Simulation summary

PBEsol on r²SCAN+rVV10 geometries run on a free-standing (10-10) film of 6 cation layers cut from wurtzite (P63mc) ZnO, 2×1 cell, bare, doped with 1 Be for Zn per 34 Å² cell, dopants in the second cation layer (remark: not checked against measurements) finished: solution energy (taking up wurtzite BeO and giving off wurtzite ZnO) = 0.417 eV per Be, doping-induced change in the vacuum level difference (dopant-side surface minus opposite surface) = 0.06 eV
PBEsol on r²SCAN+rVV10 geometries run on free-standing (001) slab of monoclinic (P21/c) HfO₂ with 6 cation layers, 2×1 cell, bare, doped with 1 Be for Hf and 1 O vacancy per 53 Å² cell, dopants in the second cation layer (remark: not checked against measurements) finished: doping energy per Be atom, wurtzite BeO source and m-HfO₂ sink = 1.676 eV per Be, doping-induced change in the vacuum level difference (dopant-side surface minus opposite surface) = 0.43 eV
r²SCAN+rVV10 run on a free-standing (100) film of 7 cation layers cut from rock salt (Fm-3m) MgO, 3×3 cell, bare, doped with 1 Be for Mg per 79 Å² cell, dopants in the outermost cation layer (remark: not checked against measurements) finished: solution energy (taking up wurtzite BeO and giving off rock-salt MgO) = 1.532 eV per Be, doping-induced change in the vacuum level difference (dopant-side surface minus opposite surface) = 0.27 eV
one-shot HSE06 on r²SCAN+rVV10 orbitals and geometries run on a free-standing (001) film of 6 cation layers cut from polar orthorhombic (Pca21) Hf0.5Zr0.5O2, polar axis c, Hf and Zr in alternate planes, 1×2 cell, with 2 × (OH⁻ added on the positive face and H⁺ added on the negative face), doped with 1 Be for Hf and 1 O vacancy per 53 Å² cell, dopants in the middle layers (remark: not checked against measurements; the doped film is only metastable; includes a rearrangement of a face) finished: doping energy per Be atom, wurtzite BeO source and m-HfO₂ sink = 1.747 eV per Be